First-principles data

α-Al2O3 [R-3c], Cl on O's site next to Ga on Al's site, charge 0, spin 1/2, about C1 symmetry, nucleus: O with 3 Al at 1.81 to 1.91 Å, 2.47 Å from the atom with the most spin by HSE06 (remark: this charge is never the stable one) → principal component of A(¹⁷O) with the smallest absolute value -14.1 MHz, ¹⁷O A-tensor eigenvalue of intermediate magnitude -14.3 MHz, ¹⁷O principal hyperfine coupling constant (largest in magnitude) -23.3 MHz, core contribution to the ¹⁷O Fermi contact term 2.07 MHz
Rh(100) with adsorbed cyclo-C(O)CHCH2CHCHCHCHCH by optB88-vdW//rev-vdW-DF2 (remark: the same calculation in rev-vdW-DF2 missed its lab check) → formation energy E_f with respect to gaseous H2O, CH4 and H2 6.33 eV
Ge-doped tetragonal Hf0.75Zr0.25O2 (P42/nmc) with 6.25% of the cation sites substituted, σ = 0, single SQS configuration, Hf23Zr7Ge2O64 by HSE06 (remark: not checked against measurements; the tetragonal cell is distorted, and is tetragonal only on average; the cell is held, and may deform if free) → average ion-clamped dielectric constant ε_∞ 4.46
amorphous In-Ga-Zn oxide (In:Ga:Zn = 3:1:2), O atom (neighbours Ga at 1.88 Å (which has 5 O), Zn at 2.07 Å (5 O), In at 2.08 Å (5 O), Zn at 2.27 Å (5 O); 3.16 Å from the defect) at an O vacancy (charge +2; the missing O was bonded to 3 In; nearest metals In at 2.5 Å, In at 2.6 Å, In at 3.0 Å, Zn at 3.2 Å and Zn at 3.4 Å) by HSE06 on r2SCAN geometries (remark: such values missed their lab check; a learned potential made the glass) → nuclear quadrupole coupling constant C_Q of ¹⁷O 3.62 MHz, EFG asymmetry parameter η 0.84
gaseous As(vinyl)2, name: divinylarsenic by binary-encounter-Bethe (BEB) theory on G0W0 levels//ωB97X-D3(BJ) (remark: not checked against measurements) → electron energy at which the ionization cross section peaks 65 eV
the reaction CH2N(CH)CH2* → CH2NCH2* + CH* on Pt(111) by harmonic transition-state theory on r2SCAN+rVV10//rev-vdW-DF2 (remark: the same calculation in rev-vdW-DF2 missed its lab check on barriers) → decadic logarithm of the forward rate coefficient in s⁻¹ at 200 °C 6.3, decadic logarithm of the forward rate coefficient in s⁻¹ at 300 °C 7.6, decadic logarithm of the forward rate coefficient in s⁻¹ at 400 °C 8.5, log10 of the reverse rate coefficient in s⁻¹ per surface site at 300 °C, for unit coverages of the reacting species -1.0
β-phase Si3N4(0001), clean and reconstructed, one impact of a neutral 15 eV Ar atom, normal incidence, aimed 0.1 Å from the highest Si atom, along a line passing 0.10 Å from Si 0.6 Å below the top and 1.66 Å from N at the top, slab at 0 K, depths measured down from the host's highest atom, negative above it by r2SCAN molecular dynamics (remark: one trajectory, not a mean) → kinetic energy of the target slab 1.3 fs into the simulation 0.00 eV, kinetic energy of the target slab 8.9 fs into the simulation 0.00 eV, kinetic energy of the target slab 16.6 fs into the simulation 0.01 eV, kinetic energy of the target slab 24.8 fs into the simulation 0.28 eV, kinetic energy of the target slab 30.9 fs into the simulation 2.22 eV, kinetic energy of the target slab 47.2 fs into the simulation 6.49 eV
HfO2/SiO2 on silicon(001) (model 2), Si atom (bonded to 1 F at 1.60 Å, 1 O at 1.63 Å and 2 Si at 2.33 Å; bonded to the added F; 0.6 Å into the Si from the Si/SiO2 interface at the channel's upper face) at a Si dangling bond (backed by two Si and one O) with added F (charge 0; 0.1 Å into the amorphous SiO2 from the Si/SiO2 interface at the channel's upper face) in a stack by r2SCAN ΔSCF on HSE06 geometries (remark: atoms' shifts narrowly missed their lab check; one small model of the interface; the frozen core made Si's shifts 12% too large in test molecules) → Si 2p binding energy shift with respect to the same atom without the defect 0.83 eV
N on O's site with added H near the interface of amorphous Al2O3 on amorphous InGaZnO4, 6.5 Å into the amorphous InGaZnO4 from interface 1 by HISS (remark: one site in one model; includes a wider rearrangement of the stack; an unsure charge correction; its depth differs with its charge; the passivant doesn't stay bonded at the defect; not checked against measurements) → detachment energy of hydrogen as a free atom, with the charge state staying at +5 2.79 eV, H binding energy with E_F at the valence band edge of a-InGaZnO4 (free-atom reference, positive = bound) 5.38 eV, binding energy E_b referenced to an isolated H atom, positive for a bound state, for the Fermi level at the middle of the amorphous InGaZnO4 band gap 3.60 eV
ordered Hf0.5Zr0.5O2 [Pc], aluminum-tungsten pair (Al_Zr–W_Hf), polar orthorhombic phase, Hf and Zr in alternate (001) planes, charge -1, spin 1, about C1 symmetry, nucleus: Zr with 7 O at 2.04 to 2.28 Å, 3.46 Å from the atom with the most spin by PBEsol on HSE06 geometries (remark: hardly checked against measurements for such a metal; the isotropic part is numerically unsure by about 3 MHz; the isotropic part lacks core polarization) → ⁹¹Zr Fermi contact term A_iso -7.99 MHz
B–O bond cleavage in B(OH)F-OSi(OH)3 (a borosilicate glass cluster model) by H2PO4⁻ in aqueous solution, plus 3 explicit H2O, etchant conc. 1 M, proceeding associatively by LC-ωPBE-D3(BJ)/SMD//B3LYP-D4 (remark: this method missed its lab check) → overall free-energy barrier ΔG‡ (25 °C, largest climb from the reactants or any earlier minimum) 46.7 kJ/mol, common logarithm of the transition-state theory (TST) rate per bond per second in 1 molar etchant at 25 °C 4.6
Cl diffusing along the Ir(111)/TiN(111) CSL interface (Ti termination), 16:13 supercell match, relative rotation 13.9°, with the strain (0.8% and 0.8%) applied to TiN by r2SCAN (remark: this method missed its lab check; an idealized interface) → E_m(Cl_Ir–V_Ir) along [-101] 3.83 eV, E_m(Cl_Ir–V_Ir) along [1-21] 3.83 eV, migration energy of the Cl interstitial or interstitialcy along [-101] 2.01 eV, migration energy of the Cl interstitial or interstitialcy along [1-21] 2.01 eV
CH3CHCH surface species on a Ni2Al3(10-11) slab with aluminum termination by optB88-vdW//rev-vdW-DF2 (remark: the same calculation in rev-vdW-DF2 missed its lab check) → formation energy ΔE_f with respect to gaseous CH4 and H2 1.98 eV
amorphous In-Ga-Zn-O (In:Ga:Zn = 4:1:1), Ga atom (bonded to 4 O; 3.13 Å from the defect) at an O vacancy (charge +2; the missing O was bonded to 2 In and 1 Ga; nearest metals In at 2.0 Å, Ga at 2.1 Å, In at 2.7 Å, Zn at 3.1 Å and Ga at 3.1 Å) by LAK on r2SCAN geometries (remark: such values missed their lab check; a learned potential made the glass) → ⁷¹Ga quadrupole coupling constant (C_Q) 12.2 MHz
Li atom occupying an W site in amorphous W36Si14N50, averaged over sites by r2SCAN (remark: not checked against measurements; a learned potential made the glass; the glass settled further at some sites) → E_sub with μ_Li and μ_W set to the bulk elements -1.29 eV
[Ru(C2H8N2)(OH)(H2O)3]+ (solvent: water), octahedral, singlet, ligand bound by 2 amine N; ligand, in any protonation state: ethylenediamine by B3LYP-D4/C-PCM with 12 explicit outer waters → mean Ru–N_amine distance 2.101 Å, mean bond length ⟨Ru–OH⟩ 2.129 Å, average Ru–O distance to the coordinated water molecules 2.212 Å, n_HB donated to outer-shell waters 8, number of hydrogen bonds donated to the solute by outer-shell water molecules 5